DFT results

PBEsol gives CoNi2RuSi8 (space group Cm) (+3% [100] uniaxial strain, lateral dimensions fixed) a computed bandgap energy of 0.00 eV. PBE+U predicts that kalininite (Cr2S4Zn) (spin-unpolarized) (remark: doubtful: it includes the strain energy of another functional's geometry) has a total energy with respect to the ferromagnetically initialized calculation of 2840 meV per Cr atom. PBE gives O8Si3Sn (space group C2/m) ((010) biaxial strain, ε = -3%) an electron band mass of 0.37 mₑ. PBEsol predicts that Ge2PbSi (space group P-4m2) (remark: doubtful: differences from other cells or methods may come from unequal k-meshes, smearings or other settings) has an incompressibility of 56 GPa. PBEsol gives C5HfSi5Sn (space group P3m1) an a-axis lattice constant of 3.152 angstrom, a cell parameter along the c axis of 17.99 angstrom, a crystallographic density Dx of 5.338 g/cc, a mean NN distance of 1.966 angstrom, a shortest bond length from Si to its first coordination sphere of 1.841 angstrom and a d_max from Si to its first coordination shell of 1.932 angstrom. optB88-vdW predicts that SnSi2C3 (space group P3m1) has a DOS within ~0.2 eV of EF of 0.308 states/eV per atom. PET-OMAD-S (machine-learned potential) predicts that SiSn (space group P6_3/mmc) has a Hill shear modulus of 28.51 GPa, a VRH Young's modulus of 73.38 GPa, a C11 of 97.09 GPa, a C12 of 44.07 GPa, a C13 of 31.19 GPa and a C33 of 109.7 GPa. SevenNet-l3i5 (machine-learned potential) gives CN4TiV4 (space group P3m1) a softest optical mode frequency at q = 0 (negative if unstable) of 108.3 cm-1. MACE-MPA-0+D3(BJ) (machine-learned potential) gives monoclinic HfO2 (space group P21/c) an energy difference ΔE with respect to the fluorite structure of -55.06 meV/atom. PBEsol predicts that an atomically thin sheet of Br4CoNi has an E_vac − EF of 5.67 eV. optB88-vdW gives MoS4W (space group P-6m2) (under biaxial strain of +3% in the (0001) plane, other dimensions fixed) a computed min. direct gap of 1.242 eV. Experimentally, unstrained Mo0.5W0.5S2 (alloy, P63/mmc) has a smallest direct gap of 1.86 eV (300 K, A exciton transition energy, exciton binding not added). PBE predicts that Co8IrTa2Ti (space group Cm) ((001) biaxial strain, ε = +1%) has a DOS within ~0.4 eV of EF of 1.163 states/eV per atom, an E(ε) − E(0) of 3.810 meV/atom and an average in-plane stress (tensile positive) of 5.058 GPa.